Simulation summary

When orthorhombic Cu<sub>7</sub>Zn<sub>2</sub>Ga<sub>2</sub>(010) (Imm2) (16.2 Å slab) is calculated with r²SCAN, the density of states within about 0.2 eV of the Fermi level is 0.280 states/eV per atom.
When cubic ScAuAgGa(110) (F-43m) (6.9 Å slab) is calculated with r2SCAN+SOC (remark: doubtful: the cells may differ in a second way, such as a distortion that only some of them made, so their differences needn't come from the stated change), the density of states within about 0.2 eV of the Fermi level is 0.560 states/eV per atom.
When tetragonal SrRuIrGa<sub>2</sub>(100) (I-4m2) (10.6 Å slab) is calculated with r²SCAN, the density of states within about 0.2 eV of the Fermi level is 0.649 states/eV per atom.
When the (10-10) surface of Sc3ZnAl3Ge2 (P-62m) (5.9 Å film) is calculated with GGA-PBEsol, the density of states within about 0.2 eV of the Fermi level is 0.404 states/eV per atom.
When tetragonal PdAl<sub>4</sub>Si(110) (I4<sub>1</sub>/amd) (4.2 Å slab) is calculated with TM, the density of states within about 0.2 eV of the Fermi level is 0.420 states/eV per atom.
We ran GGA-PBEsol on tetragonal WRu<sub>5</sub>Al<sub>4</sub> (P4/mmm) and found that its density of states within about 0.2 eV of the Fermi level is 0.728 states/eV per atom, its shear modulus (Hill average) is 111.8 GPa, its Young's modulus (Hill average) is 289.5 GPa, its elastic constant C11 is 338.9 GPa, its elastic constant C12 is 167.8 GPa and its elastic constant C13 is 186.8 GPa.
When tetragonal BaAgCuSb<sub>2</sub>(100) (P4/nmm) (9.4 Å slab) is calculated with TM, the density of states within about 0.2 eV of the Fermi level is 0.440 states/eV per atom.
We ran r²SCAN on tetragonal NbRh<sub>2</sub>Al<sub>3</sub>(110) (P4/mmm) (8.3 Å slab) and found that its density of states within about 0.2 eV of the Fermi level is 0.609 states/eV per atom.